DFT results

Calculations on Al on Zr's site next to Si on Zr's site in monoclinic ZrO2 (space group P21/c) (charge 0, spin 1/2, about C1 symmetry, nucleus: Si with 4 O at 1.64 to 1.66 Å, part of the defect, 2.89 Å from the atom with the most spin) with HSE06 hybrid DFT (remark: a lower, rearranged state exists) yield a N↑ − N↓ in the atom's Voronoi cell of -0.005 electrons, a l = 0 projected spin population in the atom's PAW sphere of -0.002 electrons, a PAW-sphere p spin population of the atom of -0.004 electrons and a d-orbital spin population in the atom's PAW sphere of 0.001 electrons.

Calculations on Cr_{i} in Ge (at the measured lattice, charge +1, spin 5/2, about Td symmetry, nucleus: Ge with 4 Ge at 2.43 to 2.51 Å and 1 Cr at 2.58 Å, 2.58 Å from the atom with the most spin, mean of 4 alike) with HSE06 hybrid DFT yield a N↑ − N↓ in the atom's Voronoi cell of 0.056 electrons, a l = 0 projected spin population in the atom's PAW sphere of -0.005 electrons, a PAW-sphere p spin population of the atom of 0.009 electrons and a d-orbital spin population in the atom's PAW sphere of 0.009 electrons.

With HSE06 hybrid DFT, we obtain for the Si_{Hf}–Nb_{Hf} pair in monoclinic HfO2 (charge 0, spin 1/2, about C1 symmetry, nucleus: Hf with 7 O at 2.05 to 2.25 Å, 3.42 Å from the atom with the most spin) a N↑ − N↓ in the atom's Voronoi cell of 0.006 electrons and a d-orbital spin population in the atom's PAW sphere of 0.006 electrons.

With DD-PBE0 on HSE06 geometries, we obtain for the O_{i}–Mg_{Si} pair in 4H-SiC (4H polytype, charge +1, spin 1/2, on the quasi-cubic site of Si, about C1 symmetry, nucleus: Si with 4 C at 1.86 to 1.88 Å, 1.86 Å from the atom with the most spin, the lower in isotropic coupling's size of 2 such) a N↑ − N↓ in the atom's Voronoi cell of 0.004 electrons.